SevenNet-l3i5 (machine-learned potential) predicts that WGeSi (I4mm) ((001) biaxial strain, ε = -0.75%) has a mean atomic volume of 14 Å³ per atom.
PET-OMAD-S (machine-learned potential) predicts that Mg3Zn4S2Se5 (R3m) has a G_VRH of 21.12 GPa, a modulus of elasticity (Hill average) of 56.44 GPa, a single-crystal elastic constant C11 of 92.55 GPa, a single-crystal elastic constant C12 of 42.02 GPa, a single-crystal elastic constant C13 of 35.81 GPa and a single-crystal elastic constant C33 of 104.0 GPa.